{"compound": "BiSbTe3", "system": "two-dimensional crystal, biaxially strained in plane by -0.5%", "method": "MACE-MPA-0+D3(BJ) (machine-learned potential)", "strain energy Es [meV atom⁻¹]": 0.354, "mean in-plane stress (σxx + σyy)/2 (negative in compression) [N/m]": -0.353}
{"compound": "HfZrTi2Se8", "space_group": "No. 21", "system": "under biaxial strain of -2.25% in the (010) plane, other dimensions fixed", "method": "PET-OMat-S+D3(BJ) (machine-learned potential)", "strain energy Es [meV atom⁻¹]": 17.00, "direction-averaged in-plane stress σip (positive for tension) [GPa]": -5.541}
{"compound": "rhombohedral GeTe", "system": "biaxial ε∥ = +2%, (0001) plane", "method": "DFT-PBE", "strain energy Es [meV atom⁻¹]": 5.930, "direction-averaged in-plane stress σip (positive for tension) [GPa]": 1.622}
{"compound": "SnSi", "space_group": "No. 51", "system": "biaxial ε∥ = -1%, (010) plane", "method": "GFN1-xTB (tight binding)", "strain energy Es [meV atom⁻¹]": 1.625, "direction-averaged in-plane stress σip (positive for tension) [GPa]": -0.965}
{"compound": "GaAs", "system": "biaxial ε∥ = +2%, (001) plane", "method": "rev-vdW-DF2", "strain energy Es [meV atom⁻¹]": 5.689, "direction-averaged in-plane stress σip (positive for tension) [GPa]": 1.910}
{"compound": "Ge7C", "space_group": "No. 12", "system": "biaxial ε∥ = +0.75%, (001) plane", "method": "PET-OMAD-S (machine-learned potential)", "strain energy Es [meV atom⁻¹]": 1.044, "direction-averaged in-plane stress σip (positive for tension) [GPa]": 1.193}
{"compound": "In3Ga2AlP6", "space_group": "Cm", "system": "+2.25% biaxial strain in the (001) plane, other dimensions held", "method": "DFT (LDA)", "remark": "doubtful", "strain energy Es [meV atom⁻¹]": 11.75}
{"compound": "Mg3MnO4", "space_group": "No. 12", "system": "+1.5% uniaxial strain parallel to [001]", "method": "PET-OMat-S (machine-learned potential)", "strain energy Es [meV atom⁻¹]": 1.743, "uniaxial stress (tension positive) [GPa]": 3.618}
{"compound": "PtCo2Ni", "space_group": "No. 156", "system": "-2.4% uniaxial strain parallel to [1-100]", "method": "EAM (force field)", "strain energy Es [meV atom⁻¹]": 3.004, "uniaxial stress (tension positive) [GPa]": -3.284}
{"compound": "antifluorite Na2S", "space_group": "No. 225", "system": "under biaxial strain of +1% in the (001) plane, other dimensions fixed", "method": "PBE+D3(BJ)", "strain energy Es [meV atom⁻¹]": 0.816, "direction-averaged in-plane stress σip (positive for tension) [GPa]": 0.745}
{"compound": "alpha-Si3N4", "system": "biaxial ε∥ = +1.2%, (0001) plane", "method": "DFT-PBE", "strain energy Es [meV atom⁻¹]": 4.358, "direction-averaged in-plane stress σip (positive for tension) [GPa]": 5.534}
{"compound": "NbW2MoSe8", "space_group": "No. 25", "system": "-1.2% uniaxial strain parallel to [001]", "method": "PBE+D3(BJ)", "strain energy Es [meV atom⁻¹]": 1.653, "uniaxial stress (tension positive) [GPa]": -2.161}
{"compound": "zircon-type ZrSiO4", "system": "biaxial ε∥ = +1.5%, (100) plane", "method": "PET-OMAD-S+D3(BJ) (machine-learned potential)", "strain energy Es [meV atom⁻¹]": 7.625, "direction-averaged in-plane stress σip (positive for tension) [GPa]": 7.332}
{"compound": "thortveitite-type In2Ge2O7", "space_group": "C2/m", "system": "+3.6% biaxial strain in the (010) plane", "method": "DFT-PBE", "strain energy Es [meV atom⁻¹]": 18.64, "direction-averaged in-plane stress σip (positive for tension) [GPa]": 6.344}
{"compound": "Zn2STe", "space_group": "No. 160", "system": "+0.75% uniaxial strain parallel to [0001]", "method": "DFT-PBEsol", "strain energy Es [meV atom⁻¹]": 0.407, "uniaxial stress (tension positive) [GPa]": 0.735}
{"compound": "Y3In2Al3N8", "space_group": "No. 8", "system": "biaxial ε∥ = -1.6%, (001) plane", "method": "SevenNet-0 (machine-learned potential)", "strain energy Es [meV atom⁻¹]": 2.450, "direction-averaged in-plane stress σip (positive for tension) [GPa]": -3.343}